Computed values

Task: estimate the PBE result for ordered Y2Hf0.5Zr0.5SiO7 (Cm) (remark: doubtful).
Answer: hole eff. mass (directional harmonic avg.) 1.731 m_0